{"compound": "Na3AgIn2", "space_group": "Fd-3m", "system": "neutral Na-on-In antisite defect (Na_In), 24-atom host supercell", "method": "GGA-PBEsol", "density of electronic states g(E) within roughly 0.4 eV on either side of the Fermi level [states/eV per atom]": 0.366}
{"compound": "HfZr3CN3", "space_group": "Pmmm", "system": "neutral vacancy on the Hf sublattice (V_Hf), 32-atom host supercell", "method": "GGA-PBEsol", "density of electronic states g(E) within roughly 0.4 eV on either side of the Fermi level [states/eV per atom]": 0.232}
{"compound": "diplatinum silicide", "space_group": "I4/mmm", "system": "Ga substituting for Si (Ga_Si), site fraction 1/8", "method": "GGA-PBEsol", "remark": "doubtful: the cells may differ in a second way, such as a distortion that only some of them made, so their differences needn't come from the stated change", "density of electronic states g(E) within roughly 0.4 eV on either side of the Fermi level [states/eV per atom]": 0.350}
{"compound": "Al3V3N8", "space_group": "P-6", "system": "C substituting for N (C_N) (next to 3 V), dopant: C, 6.25%", "method": "GGA-PBEsol", "remark": "doubtful: the average over energy may be far from the value at the Fermi level itself, and can even change the other way", "density of electronic states g(E) within roughly 0.4 eV on either side of the Fermi level [states/eV per atom]": 0.114}